Calculated properties

formula & system & method & remark & nuclear quadrupole coupling constant C_Q of ¹⁷O [MHz] & asymmetry η$_{Q}$ of the quadrupole coupling tensor \\
\hline
InGaZnO$_{4}$ (amorphous, low density, 5.24 g/cm³) & O atom (bonded to 1 In and 2 Ga; 3.07 Å from the defect) at an O vacancy (charge 0; the missing O was bonded to 1 In, 1 Ga and 1 Zn; nearest metals Ga at 1.4 Å, Zn at 1.8 Å, In at 2.2 Å, Zn at 3.0 Å and In at 3.5 Å) & r2SCAN & such values missed their lab check; a learned potential made the glass & 5.33 & 0.33 \\